We ran HSE06 on the calcium lanthanum selenide CaLaSe$_2$ (No. 141) (remark: doubtful: it includes the strain energy of another functional's geometry) and found that its enthalpy of formation is -2.2 eV atom⁻¹. When Hf5TiCuTe2 (Amm2) is calculated with HSE06, the enthalpy of formation is -0.4 eV atom⁻¹. When a W dopant on a Mo site in Mo-Co-Pt compound MoCo$_4$Pt (No. 216) (on 1 of 4 sublattice sites) is calculated with r2SCAN-L (remark: doubtful), the average DOS within approximately ±0.4 eV of the Fermi level is 1.273 states/eV per atom, the spin polarization near the Fermi level is -48.67 %, the total magnetic moment per cell is 19.49 μB and the largest local spin magnetic moment μ$_{spin}$ is 1.388 μB. When a neutral Y vacancy (site 1 of 2) in Y-Sn-Bi compound Y$_8$Sn$_5$Bi (No. 82) (28-atom simulation cell) is calculated with LDA, the average DOS within approximately ±0.4 eV of the Fermi level is 0.488 states/eV per atom. When Cr3GaN (R-3m) is calculated with r2SCAN, the cell parameter a is 5.364 Å and the c is 6.573 Å. We ran optPBE-vdW on the (101) surface of HfTi2Ge2 (P4/mbm) (12.2 Å film) (remark: doubtful: it includes the strain energy of another functional's geometry) and found that its γ$_{surf}$ is 2.1 J/m2. When the ordered Mg$_{0.75}$Zn$_{0.25}$O (100) surface (No. 44) (slab thickness = 3.5 Å) is calculated with rigid-ion Morse (force field), the γ$_{surf}$ is 1.1 J/m2. We ran r2SCAN+D3(BJ) on a Sb dopant on a S site (site 2 of 2) in scandium indium sulfide Sc$_3$InS$_6$ (No. 146) (on 1 of 24 sublattice sites) and found that its total magnetic moment per cell is 1 μB and its largest local spin magnetic moment μ$_{spin}$ is 0.348 μB. We ran PBEsol+DMFT on the (010) surface of NbPtSi (Pnma) (3.8 Å film) and found that its maximum dynamically screened moment of a d shell in the paramagnetic state is 0.130 μB, its largest instantaneous d-electron local moment is 1.715 μB and its quasiparticle mass enhancement 1/Z is 1.088. When the indium gallium aluminum arsenide In$_2$GaAlAs$_4$ (No. 38) is calculated with SevenNet-l3i5 (machine-learned potential), the volume per atom is 27 Å³/atom. When a Nb dopant on a Hf site (site 1 of 3) in hafnium vanadium sulfide Hf$_3$VS$_8$ (No. 10) (on 1 of 6 sublattice sites) is calculated with r2SCAN+D3(BJ), the average DOS within approximately ±0.4 eV of the Fermi level is 0.313 states/eV per atom, the spin polarization near the Fermi level is 67.96 %, the total magnetic moment per cell is 2.895 μB and the largest local spin magnetic moment μ$_{spin}$ is 1.309 μB. We ran r2SCAN on Fe substituting for Cu in CoCu2 (I4/mmm) (25% Fe) and found that its average DOS within approximately ±0.4 eV of the Fermi level is 0.612 states/eV per atom, its spin polarization near the Fermi level is -57.75 %, its total magnetic moment per cell is 6.497 μB and its largest local spin magnetic moment μ$_{spin}$ is 2.972 μB. Experimentally, PtS (tetragonal, P42/mmc) has a density of 10.25 g/cm³ (298 K). We ran HSE06 on PtS (platinum(II) sulfide) (No. 84) and found that its cell parameter a is 6.425 Å, its c is 6.593 Å, its volumetric mass density is 11.09 g/cm^3, its average nearest-neighbor distance is 2.317 Å and its average distance between S and its 4 nearest neighbours is 2.331 Å. We ran PBEsol on the (11-20) surface of CoPd4Ni3 (P3m1) (3.9 Å film) and found that its γ$_{surf}$ is 2.1 J/m2. We ran r2SCAN on an atomically thin sheet of ordered Hf$_{0.5}$Zr$_{0.5}$S$_3$ and found that its average nearest-neighbor distance is 2.329 Å, its separation of the outermost nuclei along the surface normal is 5.881 Å, its cell parameter a is 3.622 Å, its unit-cell edge length b is 5.158 Å, its average distance between Zr and its 8 nearest neighbours is 2.642 Å and its average distance between Hf and its 8 nearest neighbours is 2.625 Å. We ran r2SCAN on a Hf dopant on a Zr site in zirconium gallium nitride Zr$_2$GaN (No. 194) (on 1 of 16 sublattice sites) and found that its substitution energy is 0.1 eV. When the (100) surface of MoRu2Ni (Imm2) (5.4 Å film) is calculated with r2SCAN+rVV10, the WF is 4.5 eV. We ran r2SCAN on the (11$\bar{2}$0) face of titanium palladium germanide TiPdGe (No. 187) (slab thickness = 8.5 Å) and found that its average nearest-neighbor distance is 2.565 Å, its vertical distance between the film's topmost and bottommost nuclei is 6.615 Å and its minimum interatomic distance is 2.416 Å. We ran PBEsol on the (110) face of Y-Co-Zn compound Y$_2$CoZn (No. 123) (slab thickness = 4.8 Å) and found that its largest local spin magnetic moment μ$_{spin}$ is 0.000 μB. We ran PBEsol on the titanium vanadium aluminum nitride Ti$_5$V$_3$Al$_2$N$_6$ (No. 156) and found that its elastic stiffness constant C$_{33}$ is 387.9 GPa, its elastic stiffness constant C$_{44}$ is 161.2 GPa and its VRH Poisson's ratio is 0.220. When the (010) face of hafnium arsenide HfAs (No. 63) (slab thickness = 9.7 Å) is calculated with PET-MAD-S 1.6 (machine-learned potential), the γ$_{surf}$ is 1.2 J/m2. When a neutral Na vacancy in cesium potassium sodium telluride CsKNa$_2$Te$_2$ (No. 99) (24-atom simulation cell) is calculated with LDA (remark: doubtful: the moment doesn't fit the electron count, so bands are partly filled on this k-mesh), the total magnetic moment per cell is 0.849 μB and the largest local spin magnetic moment μ$_{spin}$ is 0.100 μB. We ran PET-OMat-S+D3(BJ) (machine-learned potential) on BaBrI (No. 189) and found that its elastic stiffness constant C$_{44}$ is 16.86 GPa, its VRH Poisson's ratio is 0.290, its polycrystalline P-wave velocity is 2.976 km/s, its isotropic aggregate V$_S$ is 1.620 km/s and its θ$_D$ from the mean sound velocity is 161.7 K. We ran PBEsol on ordered InP$_{0.5}$As$_{0.5}$ (No. 26) and found that its theoretical electronic gap between occupied and empty levels is 0.138 eV. When the ordered Cd$_{0.5}$Zn$_{0.5}$S (110) surface (No. 33) (slab thickness = 10.3 Å) is calculated with PBEsol, the γ$_{surf}$ is 0.7 J/m2. We ran HSE06 on the neutral Li self-interstitial in lithium ruthenium fluoride LiRuF$_6$ (No. 149) (24-atom cell, μ$_i$ = μ$_i$(pure element)) (remark: doubtful: it includes the strain energy of another functional's geometry) and found that its energy of formation is -4.5 eV. When a Te dopant on a S site (next to 2 Hf and 1 Zr) in a sheet of ordered Hf$_{0.75}$Zr$_{0.25}$S$_2$ (on 1 of 24 sublattice sites) is calculated with PBEsol, the VBM depth below vacuum is 6.1 eV. When a Fe dopant on a Ni site (12-fold site) in titanium nickel silicide TiNi$_5$Si (No. 123) (on 1 of 20 sublattice sites) is calculated with r2SCAN, the average DOS within approximately ±0.4 eV of the Fermi level is 0.433 states/eV per atom. We ran rVV10 on GeSeTe (No. 11) and found that its average DOS within approximately ±0.2 eV of the Fermi level is 0.063 states/eV per atom, its Hill shear modulus is 15.01 GPa, its VRH-averaged elastic modulus E is 37.89 GPa and its VRH Poisson's ratio is 0.262. In the lab, K3V5O14 (P31m) shows a = 8.68, c = 4.991 Å. We ran r2SCAN on K$_3$V$_5$O$_{14}$ (potassium pentavanadate) (No. 157) and found that its cell parameter a is 8.645 Å and its c is 5.063 Å. We ran PBEsol+DMFT on the (010) face of lithium manganese fluoride LiMnF$_4$ (No. 14) (slab thickness = 7.0 Å) and found that its maximum dynamically screened moment of a d shell in the paramagnetic state is 3.927 μB and its largest instantaneous d-electron local moment is 3.980 μB. We ran HSEsol on the (10$\bar{1}$0) face of Mg-La-Pt-Pd compound Mg$_3$La$_3$Pt$_2$Pd (No. 189) (slab thickness = 19.8 Å) and found that its average DOS within approximately ±0.2 eV of the Fermi level is 0.680 states/eV per atom.